DFT results

HoAl (Cmcm) by r²SCAN → volume 24.0 Å³/atom
CoInSn (Pnma), (102) surface by r²SCAN → surface energy 0.85 J/m2